Simulation summary

PBE+D3(BJ) run on Bi2Sb2Se3Te3 in Cm, nanosheet, 2L (remark: doubtful) finished: electron affinity = 5.1 eV
r2SCAN run on (010)-oriented RuNiGe2 surface in Pmc21, 18.5 Å slab finished: workfunction = 4.3 eV
PBE+D3(BJ) run on AlGa3Te2Se2 in Cm finished: m_h* (harmonic average over directions) = 0.210 mₑ, alloy formation enthalpy from the R3m parent compounds Al2TeSe and Ga2TeSe = -5.851 meV atom⁻¹
WC run on (11-20)-oriented Ge2SiC surface in P3m1, 8.8 Å slab (remark: doubtful: it includes the strain energy of another functional's geometry) finished: surface energy per unit area = 0.7 J m-2
r2SCAN+D3(BJ) run on Bi2Sb2Se3TeS2 in Pm (remark: doubtful: it includes the strain energy of another functional's geometry) finished: E_f = -0.3 eV atom⁻¹
PET-OMAD-S (machine-learned potential) run on TaW3 in R-3m (remark: without LO-TO splitting) finished: highest optical phonon frequency at Γ = 209 cm⁻¹
PBEsol run on Ge3Si5 in Cm, neutral Si vacancy (site 2 of 5), 32-atom cell, Ge-rich finished: formation energy E_f = 3.4 eV
PBEsol run on AlGa3N4 in P-43m, Mg-on-Al substitution, substitution level 1/4 finished: substitutional energy = 3.0 eV
HSE06 run on TaSbV2O10 in P4 finished: theoretical widest DOS gap near the Fermi level E_F = 2.975 eV, theoretical highest occupied to lowest unoccupied eigenvalue gap = 2.975 eV
PBE run on Ga2AsSb in P3m1 finished: atomic volume = 27 Å^3/atom
LDA run on Pb4SeTe3 in R-3m, neutral Se-on-Te antisite (site 2 of 2), 32-atom supercell, elemental reference states finished: formation energy E_f = -0.2 eV
PBEsol run on TlInS2-II in R-3m, neutral Cu interstitial, 28-atom cell, from the pure elements finished: formation energy E_f = 1.1 eV
PET-OMAD-S (machine-learned potential) run on Hf6ZrN7 in C2/m finished: Hill-averaged shear modulus G_H = 155.6 GPa, E_VRH = 389.9 GPa, Poisson's ratio ν_H in the Hill approximation = 0.253
MACE-MPA-0+D3(BJ) (machine-learned potential) run on W4S7Se in P3m1, neutral S-on-Se antisite, 48-atom supercell, elemental reference states finished: formation energy E_f = -0.6 eV
PBEsol run on Mg2Pt3O8 in R-3m, In-on-Mg substitution, substitution level 1/4 finished: lattice constant a = 6.068 Å, c lattice constant = 14.66 Å, average of the 6 shortest interatomic distances from the doping site = 2.236 Å, change in average atomic volume = 2.333 %
PBEsol run on MgY in P-6m2 finished: density of states within about 0.4 eV of the Fermi energy = 1.067 states/eV per atom
HSE06 run on Al7P6As in Cm, neutral vacancy on the Al sublattice (site 3 of 7), 42-atom supercell (remark: doubtful) finished: net spin magnetic moment per cell = 3 μB
LDA run on Ti2CTe2 in I4/mmm, sheet, 1 layer finished: density of states within about 0.2 eV of the Fermi energy = 1.121 states/eV per atom
PBE run on corundum-type In2O3 in R-3c, neutral vacancy on the In sublattice, O-rich environment, 30 atoms per supercell finished: formation energy E_f = 4.5 eV
PBE run on Na4Li2MnCl8 in I4/mmm finished: E_f = -1.7 eV atom⁻¹
PBE run on SbVSe4 in P2/m, nanosheet, 2L finished: workfunction = 5.3 eV
PBE run on Ge6Si in Cm, As substituting for Si (site 2 of 2), 1 in 6 (remark: doubtful) finished: substitutional energy = 0.1 eV
PBEsol run on Ta4MoWC2N4 in Cm finished: atomic volume = 11 Å^3/atom
PBEsol run on Ge, substitutional N dopant, substitution level 1/32 finished: lattice constant a = 5.625 Å, average of the 4 shortest interatomic distances from the doping site = 2.104 Å, change in average atomic volume = -3.286 %